DFT results

According to PET-MAD-S 1.6 (machine-learned potential), intermetallic ScAgCuAl (F4̄3m, #216) has a shear modulus (Hill average) of 38.46 GPa, a Young's modulus (Hill average) of 101.3 GPa, an elastic constant C11 of 126.3 GPa, an elastic constant C12 of 75.32 GPa, an elastic constant C44 of 50.71 GPa and a Poisson's ratio (Hill average) of 0.317.